Simulation summary

AgGa (space group R-3m) was studied in GGA-PBEsol, where its density of electronic states g(E) within roughly 0.2 eV on either side of the Fermi level equals 0.344 states/eV per atom, its mean carrier speed at the Fermi energy equals 10.79 10⁵ m/s, its direction-averaged Drude plasma frequency equals 9.188 eV, its bare in-plane plasma frequency ω_p,ab equals 9.782 eV, its free-carrier plasma energy in the c direction equals 7.865 eV and its orientation-averaged ρλ product equals 7.452 10⁻¹⁶ Ω m².
Within HSE06+D3(BJ), In₃N₂ (space group R-3m) is found to have a calculated E_gap of 0.00 eV.
Within HSE, Sc₂PbSnO₆ (space group R3) ((0001) in-plane biaxial strain of +3%) is found to have a calculated lowest direct bandgap of 3.370 eV, a strain-induced change in total energy of 22.60 meV atom⁻¹ and an average of the two in-plane principal stresses (tension taken as positive) of 9.089 GPa.
Ga3AlSbAs3 (space group Pmm2) was studied in GGA-PBEsol (remark: without LO-TO splitting), where its ω_max(Γ) equals 342 1/cm.
Within GGA-PBEsol, CuInSn (space group Ima2) is found to have a lowest optical phonon frequency at Γ (imaginary shown as negative) of 74.45 1/cm.
SbTe₂Se₃ (space group Pm) was studied in r²SCAN, where its crystal density equals 5.919 g cm⁻³, its mean nearest-neighbour (NN) spacing equals 2.765 Å, its unit cell dimension a equals 5.718 Å, its b equals 4.033 Å, its unit-cell edge length c equals 7.490 Å and its angle between the a and c axes of the conventional cell equals 94.21 deg.
La2Ni4AsPN2 (space group Amm2) was studied in GGA-PBEsol, where its speed of sound (longitudinal, polycrystalline) equals 5.980 km/s, its polycrystalline transverse sound velocity equals 3.338 km/s and its Debye temperature from elastic constants equals 461.5 K.
Within r²SCAN, Y3LiCu2 (space group P4/mmm) is found to have a ρλ figure of merit for c-axis transport of 18.19 10⁻¹⁶ Ω m².
BaZnAl₃ (space group I-4m2) was studied in GGA-PBEsol, where its formation energy per atom equals -0.23 eV atom⁻¹.
Within SevenNet-l3i5 (machine-learned potential), Ca₂Ni₃Sn (space group R-3m) is found to have a lowest optical phonon frequency at Γ (imaginary shown as negative) of -31.23 1/cm.
Within GGA-PBEsol, Na2MnSnI6 (space group R3) (remark: without LO-TO splitting) is found to have an ω_max(Γ) of 146 1/cm.
Within r²SCAN, NbPt (space group Pmma) is found to have a lowest optical phonon frequency at Γ (imaginary shown as negative) of 84.26 1/cm.
CaPtNiSi₂ (space group I-4m2) was studied in GGA-PBEsol, where its formation energy per atom equals -0.83 eV atom⁻¹.
ordered HgS₀.₇₅Se₀.₂₅ (space group Pmm2) was studied in PET-MAD-S 1.6 (machine-learned potential), where its lowest optical phonon frequency at Γ (imaginary shown as negative) equals 20.81 1/cm.
InGa₂Al₃As₆ (space group P3m1) was studied in DFT-LDA, where its mean atomic volume equals 23.1 Å³/atom.
Within GGA-PBEsol, ordered Zn₀.₅Cd₀.₅P₂ (space group Pc) ([010], [001] shear strain component = +1.5%) is found to have a strain-induced change in total energy of 0.553 meV atom⁻¹ and a shear stress of 0.562 GPa.